Computed values

1. ZnBe2Te3 (Imm2), (100)-oriented surface: r2SCAN+rVV10 surface energy 0.51 J m⁻²
2. IrAl3 (P6_3/mmc), (11-20)-oriented surface: r2SCAN surface energy 1.37 J m⁻²
3. Ba2NdAlO5 (P21), (100) surface: r2SCAN+rVV10 surface energy 1.15 J m⁻²
4. NaSc3Se4 (R-3m), (0001)-oriented surface: r2SCAN surface energy 0.58 J m⁻²